DFT results

At the r²SCAN+rVV10 level, C14H8N2O4 (Pc) shows an electron effective mass of 11.00 m0. According to r²SCAN, Ba2CaH6 (P-3m1) has an electron effective mass of 0.56 m0. At the r²SCAN level, BaSr2Sn3O9 (C2) shows an electron effective mass of 0.31 m0. According to r²SCAN, AuOCl (R-3) has an electron effective mass of 1.20 m0. At the r²SCAN level, ordered Rb0.5Na0.5SbO2 (C2) shows an electron effective mass of 0.74 m0. According to r²SCAN, CaMg2N2 (P-3m1) has an electron effective mass of 0.26 m0. At the r²SCAN+rVV10 level, NaBaSeF (P4/nmm) shows an electron effective mass of 0.38 m0. At the r²SCAN+rVV10 level, RbZnSbCl6 (P312) shows an electron effective mass of 1.70 m0. At the r²SCAN level, Mg2CdS3 (Fdd2) shows an electron effective mass of 0.27 m0. According to r²SCAN, CsGaH4 (P42/nmc) has an electron effective mass of 0.52 m0. According to r²SCAN+U+rVV10, RbSrCrCl6 (P-31c) has an electron effective mass of 28.00 m0. According to r²SCAN, Sr2As2S5 (Pca21) has an electron effective mass of 0.40 m0.